Calculated properties

[TASK] an O vacancy near the interface of amorphous HfO2 on amorphous InGaZn4O7, 5.4 Å into the amorphous HfO2 from interface 1 (remark: one site in one model; one charge is only metastable; the defect moves or rebonds away from this site; a lower structure may be missing; the same calculation in HSE06 missed its lab check): ε(+2/+1) − E_VBM, a-InGaZn4O7 = 5.01 eV, ε(+2/0) − E_VBM, a-InGaZn4O7 = 4.02 eV
[r2SCAN] O vacancy with added N near the amorphous Al2O3/amorphous InGaZn4O7 interface, 6.4 Å into the amorphous InGaZn4O7 from interface 1 (remark: one site in one model; a metastable level in HSE06; the glass itself may hold the carrier; the same calculation in HSE06 missed its lab check): ε(0/-1) − E_VBM, a-InGaZn4O7 = 0.25 eV